Simulation summary

NbV2C2 (No. 166) by DFT-r2SCAN => ρ 6.533 g/cc, mean nearest-neighbor separation 2.058 Å, a-axis lattice constant 3.022 Å, cell length c 21.10 Å, avg. NN distance at the Nb site (6 neighbors) 2.234 Å
zinc-blende AlP (F-43m), -1% biaxial strain in the (110) plane by DFT-r2SCAN => ρ 2.382 g/cc, mean nearest-neighbor separation 2.354 Å, min. Al–1NN distance 2.354 Å, maximum distance from Al to its first-shell neighbors 2.364 Å, ε_⊥ (normal to the (110) plane) 0.629 %; vs experimental value: unstrained AlP (cubic, F-43m): density 2.4 g/cm³ (300 K)
Ag4Al (Immm) by DFT-PBEsol => ρ 9.324 g/cc, mean nearest-neighbor separation 2.807 Å, a-axis lattice constant 2.903 Å, b-axis lattice constant 3.890 Å, cell length c 14.46 Å, avg. NN distance at the Ag site (12 neighbors) 2.855 Å
BaLa2TiO6 (No. 12) by DFT-HSE06 => ρ 5.993 g/cc, mean nearest-neighbor separation 2.112 Å, a-axis lattice constant 10.25 Å, b-axis lattice constant 5.810 Å, cell length c 5.911 Å, β (conventional cell) 118.3 degrees
TaMo4W (No. 38) by DFT-r2SCAN => ρ 12.94 g/cc, mean nearest-neighbor separation 2.728 Å, a-axis lattice constant 3.174 Å, b-axis lattice constant 4.496 Å, cell length c 13.46 Å, average bond length from Ta to its 8 closest atoms 2.764 Å
ordered Ga2Sb0.5P0.5Bi (No. 82) by DFT-r2SCAN => ρ 6.348 g/cc, mean nearest-neighbor separation 2.515 Å, a-axis lattice constant 6.072 Å, cell length c 12.06 Å, avg. NN distance at the Ga site (4 neighbors) 2.630 Å
ZrSnS3Se (No. 156) by r²SCAN+D3(BJ) => ρ 4.502 g/cc, mean nearest-neighbor separation 2.593 Å, average bond length from Sn to its 6 closest atoms 2.630 Å
Ti4As4TeSe3 (C2) by DFT-r2SCAN => ρ 6.362 g/cc, mean nearest-neighbor separation 2.600 Å, a-axis lattice constant 6.220 Å, b-axis lattice constant 12.38 Å, cell length c 6.222 Å, β (conventional cell) 111.2 degrees